{"compound": "Na2Cu2SnS4", "space_group": "C2/m", "method": "r2SCAN", "colour CIELAB (L*)": 58, "colour CIELAB (a*)": 9, "colour CIELAB (b*)": 16, "colour CIELAB (C*)": 18}